Calculated properties

Formula	Theory	Remark	Bond dissociation enthalpy at 298 K [kJ mol⁻¹]	ΔrS(298 K, 1 bar) [J/(mol K)]
gas-phase reaction WOCl4(NHMe2) → WOCl4 + HNMe2	PBE0-D3(BJ)	this method missed its lab check	96.7	173